Calculated properties

[r2SCAN shifted to the HSE06 gap] MgZn₂IrO₆ (No. 146): computed offset of the absorption onset above the band gap = 0.15 eV, absorption threshold for vertical transitions at α = 10 μm⁻¹ = 1.86 eV, direct contribution to the absorption coefficient at 589 nm = 21 per μm, ideal PCE at 0.5 μm absorber thickness (direct transitions only) = 26.2 %